DFT results

RPBE ΔSCF on r²SCAN+rVV10 geometries run on bare, unpassivated (100) TiN, C atom (bonded to 3 H and Zn; one of 2 alike) of intact adsorbed ZnMe2, θ = 0.86 nm⁻² (remark: its lab check passed, but had no case like this; the hole is probably overscreened in this small cell) finished: core-level C 1s binding energy (from the Fermi level, calibrated to one measured line) = 284.44 eV
r²SCAN ΔSCF on r²SCAN+rVV10 geometries run on amorphous Al₂O₃ surface at a coverage of 7.2 F atoms per nm², C atom (bonded to 3 C and Pt) of intact adsorbed Pt(MeCp)Me3, θ = 0.90 nm⁻² (remark: its lab check passed, but had no case like this; one small patch, and a learned potential made the glass; the surface is metastable, as it has a lower form) finished: core-level C 1s binding energy (from the vacuum level of the adsorbate-free surface, calibrated to one measured line) = 291.31 eV
HSE06 ΔSCF on r²SCAN+rVV10 geometries run on SnO₂(110) (rutile, clean surface), C atom (in C9H17HfN2; bonded to H, 2 C and Hf; one of 5 alike) of reacted HfCp(NMe2)3 (split into C9H17HfN2 (on O) and C2H6N (on Sn)), θ = 0.78 nm⁻² (remark: its lab check passed, but had no case like this; other products may be lower) finished: core-level C 1s binding energy (from the vacuum level of the adsorbate-free surface, calibrated to one measured line) = 290.85 eV
HSE06 ΔSCF on r²SCAN+rVV10 geometries run on (101) face of alpha-cristobalite SiO₂ carrying 4.9 hydroxyls per square nanometre as single silanols, C atom (in a molecule with no bond to the surface; bonded to 3 H and N; one of 4 alike) of intact adsorbed Zr(NEtMe)4, θ = 0.61 nm⁻² (remark: its lab check passed, but had no case like this; at best metastable, as a reacted form is lower) finished: core-level C 1s binding energy (from the vacuum level of the adsorbate-free surface, calibrated to one measured line) = 290.88 eV